First-principles data

harmonic transition-state theory on optB88-vdW//rev-vdW-DF2 predicts that the reaction Rh(MeCp)(chd)* → Rh(chd)* + (MeCp)* on Rh(111) precovered with 7.6 O per nm² (1.57 nm² cell, chd: 1,3-cyclohexadiene) (remark: the same calculation in rev-vdW-DF2 missed its lab check on clean surfaces' barriers; the layer has a lower arrangement that the search missed; the search may have missed a lower arrangement of the layer; any barrier to entering the layer is left out; may be too fast, as any rise to the separated fragments isn't counted) has a log10 of the reactive uptake coefficient at 300 °C, excluding site blocking by the layer of -0.5. harmonic transition-state theory on r2SCAN+rVV10//rev-vdW-DF2 gives the reaction CH3OH* → CH2OH* + H* on Ru(0001) precovered with 1.9 chd per nm² (1.59 nm² cell, chd: 1,3-cyclohexadiene) (remark: the same calculation in rev-vdW-DF2 missed its lab check on clean surfaces' barriers; any barrier to entering the layer is left out) a log10 of the reactive uptake coefficient at 300 °C, excluding site blocking by the layer of -4.7. harmonic transition-state theory on optB88-vdW//rev-vdW-DF2 gives the bond-breaking step HCHO* → CH$_{2}$* + oxygen adatom on molybdenum (110) with a preadsorbed C$_{6}$H$_{6}$ density of 1.7 nm⁻² (1.75 nm² cell) (remark: the same calculation in rev-vdW-DF2 missed its lab check on clean surfaces' barriers; any barrier to entering the layer is left out) a log10 of the reactive uptake coefficient at 300 °C, excluding site blocking by the layer of 0.0. harmonic transition-state theory on optB88-vdW//rev-vdW-DF2 predicts that the reaction IrF6* → IrF5* + F* on Ir(211) precovered with 7.3 CO per nm² (1.09 nm² cell) (remark: the same calculation in rev-vdW-DF2 missed its lab check on clean surfaces' barriers; the layer has a lower arrangement that the search missed; the barrier may be too high, as the path starts above the reactants' lowest state; the layer rearranges into a higher form than its reference, and a lower one may exist; any barrier to entering the layer is left out; may be too fast, as any rise to the separated fragments isn't counted) has a log10 of the reactive uptake coefficient at 300 °C, excluding site blocking by the layer of 0.0.